First-principles data

compound  symmetry  system  method  remark  formation energy [eV]
HfTiTe4  -  neutral vacancy on the Ti sublattice in a sheet, 36-atom supercell, referenced to the pure elements  PBEsol  doubtful  3.96
marcasite-type RuAs2  Pnnm  neutral As-on-Ru antisite, 24-atom cell, Ru-rich  PBE  -  4.32